First-principles data

Sr2NiPd2 (Immm); r²SCAN; principal component of the electric field gradient at the strontium site: -5.11 ×10²¹ V/m²; EFG asymmetry parameter η at the Sr site: 0.76; Sr NQCC (absolute value): 37.7 MHz; frequency of the uppermost Sr NQR line: 5.98 MHz; principal component of the electric field gradient at the nickel site: -1.14 ×10²¹ V/m²; EFG asymmetry parameter η at the Ni site: 0.43
Hf2Ni2Al (Cmmm); r²SCAN; principal component of the electric field gradient at the hafnium site: -8.27 ×10²¹ V/m²; EFG asymmetry parameter η at the Hf site: 0.56; Hf NQCC (absolute value): 674 MHz; frequency of the uppermost Hf NQR line: 140 MHz; principal component of the electric field gradient at the nickel site: 6.69 ×10²¹ V/m²; EFG asymmetry parameter η at the Ni site: 0.20
C11H23Cl2NSi2Ti (P-1); r2SCAN+rVV10; principal component of the electric field gradient at the nitrogen site: 2.32 ×10²¹ V/m²; EFG asymmetry parameter η at the N site: 1; N NQCC (absolute value): 1.15 MHz; frequency of the uppermost N NQR line: 1.14 MHz; principal component of the electric field gradient at the titanium site: -5.08 ×10²¹ V/m²; EFG asymmetry parameter η at the Ti site: 0.63
Ce3FeInS7 (P63); r²SCAN; principal component of the electric field gradient at the iron site: 14.9 ×10²¹ V/m²; EFG asymmetry parameter η at the Fe site: 0.21; principal component of the electric field gradient at the indium site: -2.61 ×10²¹ V/m²; EFG asymmetry parameter η at the In site: 0.21; In NQCC (absolute value): 48.7 MHz; frequency of the uppermost In NQR line: 8.08 MHz
Ca2Ga2Sn2O9 (Pbcn); r²SCAN; principal component of the electric field gradient at the calcium site: 1.40 ×10²¹ V/m²; EFG asymmetry parameter η at the Ca site: 0.92; Ca NQCC (absolute value): 1.38 MHz; frequency of the uppermost Ca NQR line: 0.268 MHz; principal component of the electric field gradient at the gallium site: 2.79 ×10²¹ V/m²; EFG asymmetry parameter η at the Ga site: 0.85
Pd4Zn3Al2 (C2/m); r²SCAN; principal component of the electric field gradient at the aluminum site: 1.95 ×10²¹ V/m²; EFG asymmetry parameter η at the Al site: 0.09; Al NQCC (absolute value): 6.91 MHz; frequency of the uppermost Al NQR line: 2.07 MHz
BaFeIrO6 (P312); r2SCAN+U; principal component of the electric field gradient at the oxygen site: 7.86 ×10²¹ V/m²; EFG asymmetry parameter η at the O site: 0.09; O NQCC (absolute value): 4.87 MHz; frequency of the uppermost O NQR line: 1.46 MHz
Ba3Cu2Zn2P4 (P-3m1); r²SCAN; principal component of the electric field gradient at the copper site: 12.8 ×10²¹ V/m²; EFG asymmetry parameter η at the Cu site: 0.00; Cu NQCC (absolute value): 68.2 MHz; frequency of the uppermost Cu NQR line: 34.1 MHz; principal component of the electric field gradient at the zinc site: 0.37 ×10²¹ V/m²; EFG asymmetry parameter η at the Zn site: 0.00